rVV10+SOC run on L12 MnNi3 in Pm-3m, +2% uniaxial strain along [110] finished: net moment = 1.19 μB per atom [expt.: unstrained MnNi3 (Cu3Au(L1_2) type, ordered, Pm-3m): saturation moment per atom 1.1 μB (extrapolated to 0 K, highest reported value)]